When a N–O defect pair (N_B–O_N) in h-BN (at the measured lattice, charge -1, atom: O with 2 B at 1.37 Å, part of the defect) is calculated with r²SCAN, the ground-state q_Bader(O) is -1.59 e. When an O atom (bonded to C; one of 2 alike) of intact adsorbed dicobalt hexacarbonyl tert-butylacetylene on clean Mo(110) (adsorbed at a surface density of 0.65 × 10¹⁴ per cm²) is calculated with r2SCAN on r2SCAN+rVV10 geometries (remark: partly dissociated, with a bond stretched by over 18%; a charge-transfer final state, so the main line may lie higher), the O Bader charge (core-hole state, incl. hole charge) is -0.71 e and the screening electrons gained by the adsorbate with the core hole (Bader count, which overstates charge transfer) is 0.90. We ran r2SCAN on r2SCAN+rVV10 geometries on an O atom (in C2H7GaNO; bonded to H and Ga; accepting an H bond from O) of the adsorbed product of the step O-Ga(NMe2)2* + H2O → O-Ga(NMe2)(OH)* + HNMe2 (earlier: Ga(NMe2)3 monomer binds at O-H and loses NMe2 as HNMe2) on OH-terminated amorphous InGaZnO4 (6.9 OH nm⁻²) (adsorbed at a surface density of 0.86 × 10¹⁴ per cm²) (remark: one small patch, and a learned potential made the glass; the surface is metastable, as it has a lower form; the product may have lower forms) and found that its Bader atomic charge q(O) in the electronic ground state is -1.27 e, its O Bader charge (core-hole state, incl. hole charge) is -0.82 e and its screening electrons gained by the adsorbate with the core hole (Bader count, which overstates charge transfer) is 0.22. When an O atom (bonded to H and C; donating an H bond to O) of intact adsorbed acetylacetone (enol) on surface-fluorinated monoclinic HfO2(001) bearing 7.6 bridging fluorine atoms per square nanometer (adsorbed at a surface density of 0.95 × 10¹⁴ per cm²) is calculated with r2SCAN on r2SCAN+rVV10 geometries (remark: one of several forms of this termination; the surface is metastable, as it has a lower form), the Bader atomic charge q(O) in the electronic ground state is -1.21 e, the O Bader charge (core-hole state, incl. hole charge) is -0.78 e and the screening electrons gained by the adsorbate with the core hole (Bader count, which overstates charge transfer) is 0.09. When a vacancy of O next to a vacancy of O in rhombohedral LaAlO3 (R-3c) (charge 0) is calculated with r²SCAN (remark: the vacancy's electrons may be shared out unevenly), the O Bader charge (mean of 2 atoms, 4.0 Å from defect centre) is -1.58 e. We ran r2SCAN on r2SCAN+rVV10 geometries on a surface O atom (bonded to Ga, and to Hf of the adsorbate; accepting an H bond from N; 0.1 Å below the adsorbate-free surface's top heavy atom) beside reacted Hf(NMe2)4 (split into C6H18HfN3 (on O) and C2H7N (with H from the slab, with no bond to the surface)) on (10-10) surface of GaN with one OH group bound to each outermost gallium atom and one hydrogen atom to each outermost nitrogen atom (adsorbed at a surface density of 1.01 × 10¹⁴ per cm²) (remark: other products may be lower) and found that its Bader atomic charge q(O) in the electronic ground state is -1.28 e and its O Bader charge (core-hole state, incl. hole charge) is -0.77 e. When an O atom (bonded to C, and to Ti of the surface) of intact adsorbed acetic acid on fluorinated anatase TiO2(101) bearing F at 5.2 terminal and 5.2 bridging sites per nm² (adsorbed at a surface density of 0.86 × 10¹⁴ per cm²) is calculated with r2SCAN on r2SCAN+rVV10 geometries, the Bader atomic charge q(O) in the electronic ground state is -1.20 e, the O Bader charge (core-hole state, incl. hole charge) is -0.71 e and the screening electrons gained by the adsorbate with the core hole (Bader count, which overstates charge transfer) is 0.19. We ran r2SCAN on r2SCAN+rVV10 geometries on a surface O atom (bonded to H and 3 Zn; level with the adsorbate-free surface's top heavy atom) beside reacted HCl (split into Cl (on Zn) and H (on O)) on wurtzite (B4) ZnO with a bare (10-10) surface (adsorbed at a surface density of 0.75 × 10¹⁴ per cm²) (remark: other products may be lower) and found that its Bader atomic charge q(O) in the electronic ground state is -1.28 e and its O Bader charge (core-hole state, incl. hole charge) is -0.84 e. When a Mg–Sc defect pair (Mg_Hf–Sc_Hf) in ordered Hf0.5Zr0.5O2 (Pc) (defect with net charge -1 in the polar orthorhombic polymorph, (001) planes occupied alternately by hafnium and zirconium) is calculated with r²SCAN, the Q_O (Bader, single atom at r = 2.9 Å from the defect centre) is -1.32 e, the O Bader charge (mean of 2 atoms, 3.0 Å from defect centre) is -1.38 e, the Q_O (Bader, single atom at r = 3.1 Å from the defect centre) is -1.33 e, the Q_O (Bader, single atom at r = 3.8 Å from the defect centre) is -1.37 e, the O Bader charge (mean of 2 atoms, 4.0 Å from defect centre) is -1.35 e and the Q_O (Bader, single atom at r = 4.1 Å from the defect centre) is -1.33 e. We ran r²SCAN on a F–vacancy defect pair (F_O–V_O) in α-quartz GeO2 (charge state -1) (remark: the vacancy's electrons may be shared out unevenly) and found that its O Bader charge (mean of 4 atoms, 4.2 Å from defect centre) is -1.26 e. We ran r2SCAN on r2SCAN+rVV10 geometries on an O atom (in HO2; bonded to O, and to 2 In of the surface) of the adsorbed product of the step OH* + H2O2 → OOH* + H2O on hydroxylated bixbyite In2O3(111), with 3.4 bridging OH per nm² (coverage 0.56 per nm²) (remark: the product may have lower forms; less sure, as electrons probably drifted into a level that the hole pulls down) and found that its O Bader charge (core-hole state, incl. hole charge) is -0.34 e and its screening electrons gained by the adsorbate with the core hole (Bader count, which overstates charge transfer) is 0.46. We ran r2SCAN on r2SCAN+rVV10 geometries on an O atom (in a molecule with no bond to the surface; bonded to H and C; accepting an H bond from N, donating an H bond to N) of intact adsorbed MeOH on amorphous Si3N4 (NH2: 4.3 nm⁻², NH: 4.3 nm⁻²) (adsorbed at a surface density of 0.86 × 10¹⁴ per cm²) (remark: one small patch, and a learned potential made the glass; the surface is metastable, as it has a lower form) and found that its Bader atomic charge q(O) in the electronic ground state is -1.23 e, its O Bader charge (core-hole state, incl. hole charge) is -0.97 e and its screening electrons gained by the adsorbate with the core hole (Bader count, which overstates charge transfer) is 0.14. We ran r2SCAN (VASP) on oxygen occupying the carbon site at a triple Shockley fault with (5,3) stacking on the (0001) plane of SiC (P6_3mc) (4H polytype, Zhdanov stacking sequence running towards the silicon face, in the 0 charge state) and found that its Q_Bader(O), site nearest the fault plane is -1.7 e, its minimum O–Si separation for the site nearest the fault plane is 1.874 Å, its off-center displacement of O at the site closest to the fault plane is 0.28 Å, its oxygen Bader net charge away from the fault (bulk-like site) is -1.7 e, its smallest oxygen–silicon separation well away from the fault is 1.675 Å and its off-center displacement of O far from the fault is 0.71 Å. We ran r2SCAN on r2SCAN+rVV10 geometries on an O atom (in a molecule with no bond to the surface; bonded to C; one of 6 alike) of intact adsorbed dicobalt hexacarbonyl tert-butylacetylene on (101) surface of α-cristobalite SiO2 with a single-silanol density of 4.9 nm⁻² (adsorbed at a surface density of 0.61 × 10¹⁴ per cm²) and found that its Bader atomic charge q(O) in the electronic ground state is -1.14 e, its O Bader charge (core-hole state, incl. hole charge) is -0.67 e, its screening electrons gained by the adsorbate with the core hole (Bader count, which overstates charge transfer) is 0.04 and its CLS_max − CLS_min for O 1s over like atoms (initial state) is 0.23 eV. When O-site Se (Se_O) in baddeleyite (ZrO2) (q = +2, 3-fold coordinated O site, host O–Zr bond lengths 2.05–2.16 Å) is calculated with r²SCAN, the Q_O (Bader, single atom at r = 2.3 Å from the defect centre) is -1.19 e, the Q_Zr (Bader, single atom at r = 2.3 Å from the defect centre) is 2.52 e, the Q_O (Bader, single atom at r = 2.4 Å from the defect centre) is -1.25 e, the Q_Zr (Bader, single atom at r = 2.4 Å from the defect centre) is 2.56 e, the Q_Zr (Bader, single atom at r = 2.6 Å from the defect centre) is 2.62 e and the O QTAIM charge (single atom, 2.7 Å from the defect centre, lower-valued of 2 site types there) is -1.37 e. We ran r²SCAN on a Li–vacancy defect pair (Li_Ga–V_O) in monoclinic Ga2O3 (charge -2, on the O site with 3 Ga at 1.84 to 1.94 Å and the Ga site with 6 O at 1.94 to 2.07 Å, atom: O with 2 Ga at 1.79 to 1.87 Å and 1 Li at 1.96 Å, 2.0 Å from the defect) (remark: the vacancy's electrons may be shared out unevenly) and found that its ground-state q_Bader(O) is -1.32 e and its shift in the QTAIM atomic charge of O from its value in the defect-free crystal is -0.02 e.